DFT results

Task: estimate the PBEsol on r²SCAN+rVV10 geometries result for a free-standing HfO2 slab (parent phase: monoclinic P21/c, orientation: (001), cation layers: 6) (2×1 cell, bare, doped with 1 Ti for Hf per 53 Å² cell, dopants in the second cation layer) (remark: not checked against measurements).
Answer: solution energy E_sol referenced to rutile-phase TiO2 and monoclinic HfO2 0.113 eV per Ti and change in E_vac(dopant side) − E_vac(far side) due to doping -0.02 eV